Calculated properties

With ωB97M-V/C-PCM//B3LYP-D4, we obtain for oxidative attack of ClO⁻ on the Ge–H bond of the germanium model cluster Ge(GeH₃)₃-H in water (single-step oxidation in 1 M etchant, 3 extra water molecules treated explicitly) (remark: this method missed its lab check; B3LYP-D4 and ωB97M-V disagree, so the saddle may be misplaced; only the oxidant's O transfer was searched, and its Cl transfer may be much faster; ωB97M-V's barriers for Ge and SiGe are far above those from measured etch rates) a Gibbs energy of activation at 25 °C taken as the largest increase from the reactants or any preceding minimum of 115.6 kJ/mol and a log₁₀(k_TST/s⁻¹) per bond (25 °C, [etchant] = 1 M) of -7.5. Calculations on the aqueous cleavage of the Ti-N bond of Ti(NH2)3-NHTi(NH2)3 (a cluster model of a nitrogen-rich nitride of Ti) by HO2⁻ (keeping its O-O bond) (3 additional explicit water molecules, 1 M etchant, alternative to the lowest pathway found, incoming group binds to the metal first) with PBE0-D3(BJ)/SMD//B3LYP-D4 (remark: this method missed its lab check; the metal has fewer neighbors than in many solids, so may react far more easily than its film; the metal may hold too few waters; ωB97M-V's barriers on metals are below measured ones; forms with a further bridge, which can be much lower, were left out) yield a Gibbs energy of activation at 25 °C taken as the largest increase from the reactants or any preceding minimum of 37.0 kJ/mol. With r2SCAN-D4/SMD//B3LYP-D4, we obtain for the aqueous cleavage of the Si-Si bond of SiF3-SiH2CH3 (a cluster model of carbon-doped silicon) by water (neat H₂O, associative path, 3 added explicit H₂O) (remark: this method missed its lab check; a lower path may exist) a Gibbs energy of activation at 25 °C taken as the largest increase from the reactants or any preceding minimum of 110.6 kJ/mol and a log₁₀(k_TST/s⁻¹) per bond (pure H₂O, 25 °C) of -6.6. Calculations on HF₂⁻-induced splitting of SiH₂(OH)-SnH₃ (SiGeSn model cluster) at its Si–Sn bond under aqueous conditions (3 additional explicit water molecules, 1 M etchant, direct pathway without an adduct, not the lowest path found) with LC-ωPBE-D3(BJ)/SMD//B3LYP-D4 (remark: this method missed its lab check) yield a Gibbs energy of activation at 25 °C taken as the largest increase from the reactants or any preceding minimum of 61.3 kJ/mol. With ωB97M-V/SMD//B3LYP-D4, we obtain for H₃O⁺-mediated Si–N hydrolysis in the SiN_x cluster model Si(OH)₃-NHSiH₃ in aqueous acid (associative attack at 1 molar etchant, with 2 more water molecules included explicitly) (remark: this method missed its lab check; ωB97M-V's Si-N barriers are far below those from measured etch rates) a Gibbs energy of activation at 25 °C taken as the largest increase from the reactants or any preceding minimum of 34.3 kJ/mol, a log₁₀(k_TST/s⁻¹) per bond (25 °C, [etchant] = 1 M) of 6.8 and a log10 of the bimolecular Eyring rate constant per bond (L mol⁻¹ s⁻¹, 25 °C, dilute limit) of 6.8. With r2SCAN-D4/SMD//B3LYP-D4, we obtain for Zn–S bond scission in Zn(OH)(H₂O)₂-SH, a molecular model of ZnS, via acidic hydrolysis with H₃O⁺ in water (1 M etchant, +3 explicit H2O, hydrolytic cleavage) (remark: this method missed its lab check; the metal has fewer neighbors than in many solids, so may react far more easily than its film; the metal may hold too few waters; ωB97M-V's barriers on metals are below measured ones) a Gibbs energy of activation at 25 °C taken as the largest increase from the reactants or any preceding minimum of 55.9 kJ/mol and a log₁₀(k_TST/s⁻¹) per bond (25 °C, [etchant] = 1 M) of 3.0. Calculations on the Si–Si bond-breaking reaction of NH₄⁺/F⁻ with SiH₂F-SiH₃, a cluster model for silicon, in water (1 M pre-complexed etchant, +3 explicit H2O, associative route) with ωB97M-V/C-PCM//B3LYP-D4 (remark: this method missed its lab check) yield a Gibbs energy of activation at 25 °C taken as the largest increase from the reactants or any preceding minimum of 64.3 kJ/mol and a base-10 logarithm of the per-bond Eyring rate in s⁻¹ at 25 °C and a pre-associated etchant concentration of 1 mol L⁻¹ of 1.5. Calculations on borosilicate glass B-O scission by HF₂⁻ (aqueous, cluster model B(OH)₂-OSi(OH)₃) (associative attack at 1 molar etchant, with 4 more water molecules included explicitly) with LC-ωPBE-D3(BJ)/SMD//B3LYP-D4 (remark: this method missed its lab check) yield a Gibbs energy of activation at 25 °C taken as the largest increase from the reactants or any preceding minimum of 40.9 kJ/mol and a log₁₀(k_TST/s⁻¹) per bond (25 °C, [etchant] = 1 M) of 5.6. Calculations on the breaking of the Si-Ge bond in a cluster model of SiGe, Si(GeH₃)(SiH₃)(OH)-GeH₃, on reaction with F⁻ in the aqueous phase (associative attack at 1 molar etchant, with 3 more water molecules included explicitly) with ωB97M-V/C-PCM//B3LYP-D4 (remark: this method missed its lab check; ωB97M-V's barriers for Ge and SiGe are far above those from measured etch rates) yield a Gibbs energy of activation at 25 °C taken as the largest increase from the reactants or any preceding minimum of 33.5 kJ/mol and a log₁₀(k_TST/s⁻¹) per bond (25 °C, [etchant] = 1 M) of 6.9. Calculations on the aqueous-phase attack of the OH⁻ ion that cleaves the Si–N bond of Si(NH₂)₃-NH₂ (a cluster representing silicon nitride) (A-type (associative) path, +1 explicit H2O, 1 M etchant) with LC-ωPBE-D3(BJ)/SMD//B3LYP-D4 (remark: this method missed its lab check; with so few waters the barrier may be far off; ωB97M-V's Si-N barriers are far below those from measured etch rates) yield a Gibbs energy of activation at 25 °C taken as the largest increase from the reactants or any preceding minimum of 70.2 kJ/mol and a log₁₀(k_TST/s⁻¹) per bond (25 °C, [etchant] = 1 M) of 0.5. Calculations on the wet-etch reaction in which aqueous H₃PO₄ cleaves the Si-O bond of SiF₃-OPO(OH)₂ (a molecular model of phosphosilicate glass) (associative attack at 1 molar etchant, with 3 more water molecules included explicitly) with r2SCAN-D4/SMD//B3LYP-D4 (remark: this method missed its lab check) yield a ΔG‡ at 25 °C (maximum rise in G from the reactants or any prior on- or off-path minimum) of 35.5 kJ/mol and a log₁₀(k_TST/s⁻¹) per bond (25 °C, [etchant] = 1 M) of 6.6. Calculations on the aqueous cleavage of the Ge-O bond of Ge(OH)F2-OSiH3 (a cluster model of SiGe's oxide) by water (3 further explicit waters, in pure water, an alternative to the lowest path found, associative path) with LC-ωPBE-D3(BJ)/SMD//B3LYP-D4 (remark: this method missed its lab check; rough, as a constrained structure stands in for a saddle) yield a Gibbs energy of activation at 25 °C taken as the largest increase from the reactants or any preceding minimum of 31.8 kJ/mol. Calculations on the wet-etch step in which HF in water breaks the Si-O bond of the SiO₂ cluster model Si(OH)F₂-OSiH₃ (associative attack at 1 molar etchant, with 2 more water molecules included explicitly) with LC-ωPBE-D3(BJ)/SMD//B3LYP-D4 (remark: this method missed its lab check) yield a Gibbs energy of activation at 25 °C taken as the largest increase from the reactants or any preceding minimum of 41.3 kJ/mol and a log₁₀(k_TST/s⁻¹) per bond (25 °C, [etchant] = 1 M) of 5.6. Calculations on HF₂⁻-induced splitting of Si(OH)₂F-OSiH₃ (SiO₂ model cluster) at its Si–O bond under aqueous conditions (2 extra explicit H2O, [etchant] = 1 M, associative alternative to the lowest pathway found) with LC-ωPBE-D3(BJ)/SMD//B3LYP-D4 (remark: this method missed its lab check) yield a Gibbs energy of activation at 25 °C taken as the largest increase from the reactants or any preceding minimum of 40.6 kJ/mol. Calculations on the aqueous-phase attack of the HF₂⁻ ion that cleaves the Si–N bond of Si(OH)₃-NHSi(NH₂)₃ (a cluster representing silicon nitride) (associative attack at 1 molar etchant, with 3 more water molecules included explicitly) with ωB97M-V/C-PCM//B3LYP-D4 (remark: this method missed its lab check; ωB97M-V's Si-N barriers are far below those from measured etch rates) yield a Gibbs energy of activation at 25 °C taken as the largest increase from the reactants or any preceding minimum of 65.3 kJ/mol and a log₁₀(k_TST/s⁻¹) per bond (25 °C, [etchant] = 1 M) of 1.4. With LC-ωPBE-D3(BJ)/SMD//B3LYP-D4, we obtain for HF₂⁻ attack on SiH(GeH₃)(OH)–H (molecular model of SiGe) in water with rupture of the Si–H bond (associative attack at 1 molar etchant, with 3 more water molecules included explicitly) (remark: this method missed its lab check) a Gibbs energy of activation at 25 °C taken as the largest increase from the reactants or any preceding minimum of 63.0 kJ/mol and a log₁₀(k_TST/s⁻¹) per bond (25 °C, [etchant] = 1 M) of 1.8. With PBE0-D3(BJ)/SMD//B3LYP-D4, we obtain for the aqueous cleavage of the Si-Si bond of Si(OH)3-SiH2CH3 (a cluster model of carbon-doped silicon) by F⁻ (associative attack at 1 molar etchant, with 3 more water molecules included explicitly) (remark: this method missed its lab check) a Gibbs energy of activation at 25 °C taken as the largest increase from the reactants or any preceding minimum of 78.0 kJ/mol and a log₁₀(k_TST/s⁻¹) per bond (25 °C, [etchant] = 1 M) of -0.9. Calculations on the aqueous-phase attack of the OH⁻ ion that cleaves the Si–N bond of SiF₃-N(SiH₃)₂ (a cluster representing silicon nitride) (associative attack at 1 molar etchant, with 6 more water molecules included explicitly) with r2SCAN-D4/SMD//B3LYP-D4 (remark: this method missed its lab check; ωB97M-V's Si-N barriers are far below those from measured etch rates) yield a Gibbs energy of activation at 25 °C taken as the largest increase from the reactants or any preceding minimum of 63.5 kJ/mol and a log₁₀(k_TST/s⁻¹) per bond (25 °C, [etchant] = 1 M) of 1.7. Calculations on the cleavage of the Si–N bond of the silicon nitride cluster model SiF₃-N(SiH₃)₂ by HF in aqueous solution (6 extra explicit H2O, [etchant] = 1 M, associative alternative to the lowest pathway found) with ωB97M-V/SMD//B3LYP-D4 (remark: this method missed its lab check; rough, as a constrained structure stands in for a saddle; ωB97M-V's Si-N barriers are far below those from measured etch rates) yield a Gibbs energy of activation at 25 °C taken as the largest increase from the reactants or any preceding minimum of 37.9 kJ/mol. Calculations on the Ge–Si bond-breaking reaction in the etching of SiGe by aqueous HF₂⁻ with NH₄⁺, modeled by the GeH(OH)₂-SiH₃ cluster (1 M pre-complexed etchant, +3 explicit H2O, associative route) with ωB97M-V/C-PCM//B3LYP-D4 (remark: this method missed its lab check; ωB97M-V's barriers for Ge and SiGe are far above those from measured etch rates) yield a Gibbs energy of activation at 25 °C taken as the largest increase from the reactants or any preceding minimum of 152.4 kJ/mol and a base-10 logarithm of the per-bond Eyring rate in s⁻¹ at 25 °C and a pre-associated etchant concentration of 1 mol L⁻¹ of -13.9. Calculations on the silicon nitride wet-etch step in which water, aided by H₃PO₄, cleaves the Si-N bond of the model cluster Si(NHSiH₃)₂(NH₂)-NHSiH₃ in aqueous solution (associative attack at 1 molar etchant, with 3 more water molecules included explicitly) with ωB97M-V/SMD//B3LYP-D4 (remark: this method missed its lab check; another of the molecules may react from a side branch more easily; ωB97M-V's Si-N barriers are far below those from measured etch rates) yield a Gibbs energy of activation at 25 °C taken as the largest increase from the reactants or any preceding minimum of 33.0 kJ/mol and a log₁₀(k_TST/s⁻¹) per bond (25 °C, [etchant] = 1 M) of 7.0. Calculations on the aqueous cleavage of the Si-Si bond of Si(OH)3-Si(SiH3)3 (a cluster model of silicon) by OH⁻ (3 further explicit waters, etchant at 1 mol/L, associative path) with LC-ωPBE-D3(BJ)/SMD//B3LYP-D4 (remark: this method missed its lab check) yield a Gibbs energy of activation at 25 °C taken as the largest increase from the reactants or any preceding minimum of 56.4 kJ/mol and a log₁₀(k_TST/s⁻¹) per bond (25 °C, [etchant] = 1 M) of 2.9. Calculations on Si–O bond cleavage in Si(C₂H₅)(CH₃)₂-OSiH₃ (silylated oxide or low-k film cluster model) by HF₂⁻ in aqueous solution (3 additional explicit water molecules, 1 M etchant, direct pathway without an adduct, not the lowest path found) with ωB97M-V/SMD//B3LYP-D4 (remark: this method missed its lab check) yield a Gibbs energy of activation at 25 °C taken as the largest increase from the reactants or any preceding minimum of 86.8 kJ/mol. Calculations on the aqueous cleavage of the Si-O bond of Si(CH₂OH)(OH)₂-OSiH₃ (a cluster model of a low-k film or a silane's monolayer) by HF (associative attack at 1 molar etchant, with 3 more water molecules included explicitly) with r2SCAN-D4/SMD//B3LYP-D4 (remark: this method missed its lab check) yield a Gibbs energy of activation at 25 °C taken as the largest increase from the reactants or any preceding minimum of 39.0 kJ/mol and a log₁₀(k_TST/s⁻¹) per bond (25 °C, [etchant] = 1 M) of 6.0. With ωB97M-V/SMD//B3LYP-D4, we obtain for the HF-mediated cleavage, with HCl, of the Si–N bond in the SiO_xN_y cluster Si(OSiH₃)₂(NH₂)–NHSiH₃ in aqueous solution (1 M pre-complexed etchant, +3 explicit H2O, associative route) (remark: this method missed its lab check; probably overstates the barrier, as another protonated group would leave first; another path, with a much lower barrier, may be taken instead; ωB97M-V's Si-N barriers are far below those from measured etch rates) a Gibbs energy of activation at 25 °C taken as the largest increase from the reactants or any preceding minimum of 33.7 kJ/mol and a base-10 logarithm of the per-bond Eyring rate in s⁻¹ at 25 °C and a pre-associated etchant concentration of 1 mol L⁻¹ of 6.9. With ωB97M-V/C-PCM//B3LYP-D4, we obtain for HCl attack on the Hf-O bond of the cluster Hf(OH)₃-OY(OH)₂(H₂O) representing doped or mixed HfO₂, aqueous phase (route starting with metal binding of the new group, in 1 M pre-associated etchant with 3 extra explicit solvent waters) (remark: this method missed its lab check; the metal has fewer neighbors than in many solids, so may react far more easily than its film; the metal may hold too few waters; ωB97M-V's barriers on metals are below measured ones; forms with a further bridge, which can be much lower, were left out) a Gibbs energy of activation at 25 °C taken as the largest increase from the reactants or any preceding minimum of 54.5 kJ/mol and a base-10 logarithm of the per-bond Eyring rate in s⁻¹ at 25 °C and a pre-associated etchant concentration of 1 mol L⁻¹ of 3.3. Calculations on the aqueous cleavage of the Si-B bond of SiH2(OH)-BH3⁻ (a cluster model of boron-doped silicon) by F⁻ with NH4⁺ (microsolvated by 3 additional H2O, c(preassociated etchant) = 1 mol/L, direct path without an adduct) with r2SCAN-D4/SMD//B3LYP-D4 (remark: this method missed its lab check) yield a Gibbs energy of activation at 25 °C taken as the largest increase from the reactants or any preceding minimum of 108.4 kJ/mol and a base-10 logarithm of the per-bond Eyring rate in s⁻¹ at 25 °C and a pre-associated etchant concentration of 1 mol L⁻¹ of -6.2. Calculations on the cleavage of the Zr–O bond by H₂O₂ (O–O bond retained) in water for the Zr(OH)F₂-OZr(OH)₃ cluster model of ZrO₂ (1 M etchant, 3 more waters treated explicitly, bond from the metal to the incoming group forms first) with PBE0-D3(BJ)/SMD//B3LYP-D4 (remark: this method missed its lab check; the metal has fewer neighbors than in many solids, so may react far more easily than its film; the metal may hold too few waters; ωB97M-V's barriers on metals are below measured ones; forms with a further bridge, which can be much lower, were left out) yield a Gibbs energy of activation at 25 °C taken as the largest increase from the reactants or any preceding minimum of 59.2 kJ/mol and a log₁₀(k_TST/s⁻¹) per bond (25 °C, [etchant] = 1 M) of 2.4. With r2SCAN-D4/SMD//B3LYP-D4, we obtain for cleavage of the Sn–O bond between Sn(OH)₃ and OIn(OH)₂(H₂O) by HF₂⁻ in aqueous solution (cluster model, In/Ga/Zn/Sn oxide such as IGZO or ITO) (1 M etchant, 3 more waters treated explicitly, bond from the metal to the incoming group forms first) (remark: this method missed its lab check; the metal has fewer neighbors than in many solids, so may react far more easily than its film; the metal may hold too few waters; ωB97M-V's barriers on metals are below measured ones; forms with a further bridge, which can be much lower, were left out) a Gibbs energy of activation at 25 °C taken as the largest increase from the reactants or any preceding minimum of 67.1 kJ/mol and a log₁₀(k_TST/s⁻¹) per bond (25 °C, [etchant] = 1 M) of 1.0. Calculations on rupture of the In-N linkage in the In(OH)₂(H₂O)-NHIn(OH)₂(H₂O) cluster (a model of InN) by H₂O₂ with its O-O bond intact, in water (1 M etchant, 3 more waters treated explicitly, bond from the metal to the incoming group forms first) with ωB97M-V/SMD//B3LYP-D4 (remark: this method missed its lab check; the metal has fewer neighbors than in many solids, so may react far more easily than its film; the metal may hold too few waters; ωB97M-V's barriers on metals are below measured ones; forms with a further bridge, which can be much lower, were left out) yield a Gibbs energy of activation at 25 °C taken as the largest increase from the reactants or any preceding minimum of 59.7 kJ/mol and a log₁₀(k_TST/s⁻¹) per bond (25 °C, [etchant] = 1 M) of 2.3. With ωB97M-V/C-PCM//B3LYP-D4, we obtain for the two-HF pathway for Si–O cleavage in the Si(OSiH₃)(OH)F-OSiH₃ model of SiO₂ in aqueous solution (1 M pre-complexed etchant, +3 explicit H2O, associative route) (remark: this method missed its lab check) a Gibbs energy of activation at 25 °C taken as the largest increase from the reactants or any preceding minimum of 61.4 kJ/mol and a base-10 logarithm of the per-bond Eyring rate in s⁻¹ at 25 °C and a pre-associated etchant concentration of 1 mol L⁻¹ of 2.0. Calculations on the aqueous cleavage of the In-O bond of In(OH)2(H2O)-OGa(OH)2(H2O) (a cluster model of an oxide of In, Ga, Zn or Sn, such as IGZO or ITO) by H3PO4 (3 further explicit waters, etchant at 1 mol/L, an alternative to the lowest path found, a path on which the metal first binds the new group) with ωB97M-V/C-PCM//B3LYP-D4 (remark: this method missed its lab check; the metal has fewer neighbors than in many solids, so may react far more easily than its film; the metal may hold too few waters; ωB97M-V's barriers on metals are below measured ones; forms with a further bridge, which can be much lower, were left out) yield a Gibbs energy of activation at 25 °C taken as the largest increase from the reactants or any preceding minimum of 46.3 kJ/mol.